First-principles data

When Na2Ca2N (R-3m, no. 166) is calculated with r2SCAN+rVV10, the energy width ΔE of the transparent range above the lowest plasmon resonance is 0.00 eV, the spectral width of the hyperbolic region is 0.28 eV, the C*_ab is 26, the lightness in CIE L*a*b* colour space is 80, the CIELAB red–green component is 0.00 and the b* is 26.

We ran r²SCAN on potassium hexaboride (KB6) (Pm-3m, no. 221) and found that its energy width ΔE of the transparent range above the lowest plasmon resonance is 0.97 eV, its spectral width of the hyperbolic region is 0.00 eV, its C*_ab is 71, its lightness in CIE L*a*b* colour space is 45, its CIELAB red–green component is 70 and its b* is 15.

When Mg3TiO3N (P4/mmm, no. 123) is calculated with r²SCAN, the energy width ΔE of the transparent range above the lowest plasmon resonance is 0.83 eV, the spectral width of the hyperbolic region is 1.62 eV, the C*_ab is 26, the lightness in CIE L*a*b* colour space is 35, the CIELAB red–green component is 26 and the b* is 1.

When LiCaO (P4/nmm, no. 129) is calculated with r²SCAN, the energy width ΔE of the transparent range above the lowest plasmon resonance is 0.51 eV, the spectral width of the hyperbolic region is 1.50 eV, the C*_ab is 29, the lightness in CIE L*a*b* colour space is 47, the CIELAB red–green component is 29 and the b* is 5.

When RaTaO3 (Pm-3m, no. 221) is calculated with r²SCAN, the energy width ΔE of the transparent range above the lowest plasmon resonance is 3.05 eV, the spectral width of the hyperbolic region is 0.00 eV, the C*_ab is 85, the lightness in CIE L*a*b* colour space is 63, the CIELAB red–green component is 54 and the b* is 66.

We ran r²SCAN on LaB2C2 (P4/mbm) and found that its energy width ΔE of the transparent range above the lowest plasmon resonance is 0.00 eV, its spectral width of the hyperbolic region is 0.00 eV, its C*_ab is 7, its lightness in CIE L*a*b* colour space is 56, its CIELAB red–green component is 7 and its b* is 0.0.

We ran r²SCAN on InGa2SnO6 (Pnnm, no. 58) and found that its energy width ΔE of the transparent range above the lowest plasmon resonance is 0.00 eV, its spectral width of the hyperbolic region is 0.75 eV, its C*_ab is 39, its lightness in CIE L*a*b* colour space is 29, its CIELAB red–green component is 39 and its b* is 4.

When Ca2Nd2TeSe3 (I4/mmm, no. 139) is calculated with r²SCAN, the energy width ΔE of the transparent range above the lowest plasmon resonance is 0.00 eV, the spectral width of the hyperbolic region is 0.00 eV, the C*_ab is 22, the lightness in CIE L*a*b* colour space is 32, the CIELAB red–green component is 16 and the b* is -16.

When Mg3WON3 (Pm-3m, no. 221) is calculated with r²SCAN, the energy width ΔE of the transparent range above the lowest plasmon resonance is 0.47 eV, the spectral width of the hyperbolic region is 0.00 eV, the C*_ab is 27, the lightness in CIE L*a*b* colour space is 39, the CIELAB red–green component is -8 and the b* is -25.

When Cu3ZnPo4 (I-42m) is calculated with r2SCAN+rVV10, the energy width ΔE of the transparent range above the lowest plasmon resonance is 0.00 eV, the spectral width of the hyperbolic region is 0.00 eV, the C*_ab is 48, the lightness in CIE L*a*b* colour space is 55, the CIELAB red–green component is 45 and the b* is 17.

We ran r²SCAN on Ca3YO4 (C2/m, no. 12) and found that its energy width ΔE of the transparent range above the lowest plasmon resonance is 3.34 eV, its spectral width of the hyperbolic region is 0.00 eV, its C*_ab is 93, its lightness in CIE L*a*b* colour space is 60, its CIELAB red–green component is 33 and its b* is 87.

We ran r²SCAN on Sc4SbSeBr4 (P3m1, no. 156) and found that its energy width ΔE of the transparent range above the lowest plasmon resonance is 0.00 eV, its spectral width of the hyperbolic region is 0.27 eV, its C*_ab is 1, its lightness in CIE L*a*b* colour space is 45, its CIELAB red–green component is -1 and its b* is 0.0.

We ran r²SCAN on MgTi3N4 (R-3m, no. 166) and found that its energy width ΔE of the transparent range above the lowest plasmon resonance is 0.00 eV, its spectral width of the hyperbolic region is 0.40 eV, its C*_ab is 15, its lightness in CIE L*a*b* colour space is 50, its CIELAB red–green component is 14 and its b* is -5.

We ran r²SCAN on Nd14Cu2P6S7 (P63/mmc) and found that its energy width ΔE of the transparent range above the lowest plasmon resonance is 0.00 eV, its spectral width of the hyperbolic region is 0.00 eV, its C*_ab is 21, its lightness in CIE L*a*b* colour space is 46, its CIELAB red–green component is -7 and its b* is -20.

We ran r²SCAN on Na3CaSi8 (P-3m1) and found that its energy width ΔE of the transparent range above the lowest plasmon resonance is 0.04 eV, its spectral width of the hyperbolic region is 0.07 eV, its C*_ab is 9, its lightness in CIE L*a*b* colour space is 61, its CIELAB red–green component is -3 and its b* is -8.

When copper(II) sulfide (CuS) (F-43m, no. 216) is calculated with r²SCAN, the energy width ΔE of the transparent range above the lowest plasmon resonance is 0.09 eV, the spectral width of the hyperbolic region is 0.00 eV, the C*_ab is 66, the lightness in CIE L*a*b* colour space is 90, the CIELAB red–green component is -5 and the b* is 66.